Calculated properties

Task: estimate the r²SCAN result for Mn migration by the vacancy mechanism in CuAl2 (I4/mcm) (on Al's site, paired with a vacancy of Al) (remark: this method missed its lab check; an upper bound).
Answer: activation energy of diffusion at a fixed vacancy concentration 0.58 eV

Q: What does RPBE//rev-vdW-DF2 give for Ni(CH2CHCH2)2(a) → Ni(CH2CHCH2)(CH2CHCH)(a) + H(a) on the Ni(111) facet (remark: it probably has a faster way to split)?
A: The activation barrier from the adsorbed reactant is 0.60 eV and the energy of the transition state relative to the gas-phase reactant is 0.57 eV.

Task: estimate the rev-vdW-DF2 result for the reaction TaF5* + Si* → TaF4* + SiF* on Si-terminated TaSi2(10-12).
Answer: Ta-F distance in the transition state (breaking bond) 2.02 Å, F-Si distance in the transition state (forming bond) 2.15 Å, magnitude of the transition state's imaginary frequency (rigid slab) 105 cm-1, net Bader charge on the adsorbate in the transition state -0.50 e and zero-point correction to the forward barrier -0.02 eV

Q: What does transition-state theory on rev-vdW-DF2//r²SCAN+rVV10 give for (dimethylamino)trimethylsilane adsorbed on (0001) face of beta-Si3N4 with a mixed termination of 6.0 Cl and 6.0 NH per square nanometre (1.50 nm² cell, gas at 10 Pa) (remark: not checked against measurements)?
A: The log10 of the equilibrium fractional coverage by the intact molecule, ignoring reactions (250 °C) is -9.3.

Task: estimate the r²SCAN+rVV10 result for a freestanding (100) film of orthorhombic TiO2 (brookite, space group Pbca) with a thickness of 6 cation layers (indexed on a 9.2 × 5.4 × 5.1 Å cell, with 1 × (O replaced by 2 F) on each face per 28 Å² cell) (remark: not checked against measurements).
Answer: effective coordination number in cation layer 1 (counted from the surface, mean of both faces) 4.9, effective coordination number in cation layer 2 (counted from the surface, mean of both faces) 5.9 and effective coordination number in cation layer 3 (counted from the surface, mean of both faces) 5.8

Q: What does r²SCAN+rVV10 give for the reaction Ge2H6(g) + H* → GeH3* + GeH4(g) (exchange with a surface group; the molecule's Ge atom gives one of its own H atoms to the leaving group, and takes the surface's) at a surface Si atom on strained Si0.75Ge0.25(001)-(2×1):H, lattice-matched in plane to Si (strain −1.0%) (2.36 nm² cell) (remark: one random arrangement of the alloy)?
A: The zero-point correction to the adsorption energy before reaction is 0.03 eV and the zero-point correction to the reaction energy (from the separated reactants to the separated products) is -0.02 eV.

Q: What does r²SCAN+rVV10 give for wz-AlN:Li,V with 16.7% Li and 16.7% V as percentages of all cation sites (stress-free, one quasi-random Al32Li8V8N48 cell) (remark: not checked against measurements)?
A: The lattice constant a is 3.153 Å and the lattice constant c is 4.932 Å.

Task: estimate the r²SCAN result for the fcc Al Σ67(337)/[1-10] symmetric tilt GB (remark: not checked against measurements; a lower structure may exist; may depend on the cell's size).
Answer: work of separation to the crystal's plain, relaxed faces 1.66 J/m²

Q: What does HSE06 on r²SCAN geometries give for a Ga atom (neighbours O at 1.82, 1.92, 1.94 and 1.95 Å; H at 1.77 Å; nearest metal Ga at 3.10 Å; 1.77 Å from the defect) at interstitial H (charge 0; as H on metal; nearest metals Ga at 1.8 Å, Ga at 2.3 Å, Ga at 2.7 Å, Ga at 3.0 Å and Ga at 3.0 Å) in Ga2O3 in the amorphous state (remark: a learned potential made the glass; this form is never the stable one in HSE06)?
A: The net s spin on the atom (in its PAW sphere) is -0.005 electrons, the net p spin on the atom (in its PAW sphere) is 0.004 electrons and the net d spin on the atom (in its PAW sphere) is 0.020 electrons.

Task: estimate the r²SCAN-D4//ωB97X-D3(BJ) result for the gas-phase dissociative electron attachment e⁻ + Co(CO)(NO)(NCMe) → Co(CO)(NCMe)⁻ + NO (NCMe: acetonitrile) (remark: not checked against measurements; a ground state's spin is unsure).
Answer: thermochemical threshold energy at 0 K 1.55 eV

Q: What does optB88-vdW//rev-vdW-DF2 give for the reaction AlH(dmap)* → Al(dmap)* + H* on Cu(111) (dmap: 1-dimethylamino-2-propoxide) (remark: the same calculation in rev-vdW-DF2 missed its lab check)?
A: The activation barrier from the adsorbed reactant is 0.10 eV.

Q: What does r²SCAN give for a Si dangling bond (backed by three Si, a model of the Pb1 centre) near the interface of SiO2 on Si(001) (model 3) (1.0 Å into the Si from interface 1, total charge +1, reaction: Si-H → bare Si + H in a nearby bond) (remark: one path at one site in one model; the same calculation in HSE06 missed its lab check)?
A: The energy of the transition state relative to the neutral passivated site alone and a hole at the valence edge of Si is 2.31 eV and the energy of the final state relative to the neutral passivated site alone and a hole at the valence edge of Si is 1.81 eV.